{"compound": "non-crystalline In-Ga oxide of metal composition In:Ga = 1:5", "system": "In atom (bonded to 6 O and 1 H; to 6 O without the defect; 2.29 Å from the defect) at interstitial H (charge -1; as H on metal; nearest metals Ga at 1.7 Å, In at 2.3 Å, Ga at 2.5 Å, In at 2.8 Å and In at 3.1 Å)", "method": "HSE06 on r2SCAN geometries", "remark": "such values missed their lab check, which had only other elements; a learned potential made the glass; usually not the lowest form at this charge", "quadrupole coupling C_Q of ¹¹⁵In [MHz]": 194}
{"compound": "amorphous 1:2:1 indium-gallium-zinc oxide", "system": "In atom (bonded to 5 O; to 6 O without the defect; 3.88 Å from the defect) at an O vacancy holding one H (charge +1; as H on metal; the missing O was bonded to 3 Ga; nearest metals Ga at 1.7 Å, Ga at 2.7 Å, Zn at 3.2 Å, Ga at 3.3 Å and Zn at 3.5 Å)", "method": "LAK on r2SCAN geometries", "remark": "such values missed their lab check, which had only other elements; a learned potential made the glass", "quadrupole coupling C_Q of ¹¹⁵In [MHz]": 180}